[WC] Nb2MoCu [P4/mmm, No. 123], Mo_Nb (q = 0) defect, 32 atoms per supercell, pure elements as reference (remark: doubtful: it includes the strain energy of another functional's geometry): E_f = 0.44 eV